{"compound": "CrPTeS3", "space_group": "C2/m", "system": "at 300 K", "method": "r²SCAN+rVV10", "median phonon mean free path for heat conduction [nm]": 72, "v_median of heat-carrying phonons [km/s]": 2.3, "median heat-carrier lifetime [ps]": 28}
{"compound": "BeAl2SiN4", "space_group": "I-42m, no. 121", "system": "p-type carriers", "method": "r²SCAN+SOC", "Seebeck coefficient at 900 K and a carrier concentration of 1e+18 cm⁻³ [μV/K]": 867, "Seebeck coefficient at 900 K and a carrier concentration of 1e+19 cm⁻³ [μV/K]": 669, "Seebeck coefficient at 900 K and a carrier concentration of 1e+20 cm⁻³ [μV/K]": 471, "Seebeck coefficient at 900 K and a carrier concentration of 1e+21 cm⁻³ [μV/K]": 274}
{"compound": "Sr6BiFe(BO3)6", "space_group": "R-3, no. 148", "method": "r²SCAN+U", "mean onsite force constant of the strontium atoms [N/m]": 112, "mean onsite force constant of the bismuth atoms [N/m]": 190, "mean onsite force constant of the iron atoms [N/m]": 249, "mean onsite force constant of the boron atoms [N/m]": 612, "mean onsite force constant of the oxygen atoms [N/m]": 291}
{"compound": "HfSn2F8", "space_group": "C2/m", "method": "r²SCAN+rVV10", "energy above the hull (EAH) [meV atom⁻¹]": 45, "cohesive energy of the solid [eV atom⁻¹]": 5.05, "mass density [g cm⁻³]": 5.15, "SOC-corrected formation energy [eV atom⁻¹]": -3.154}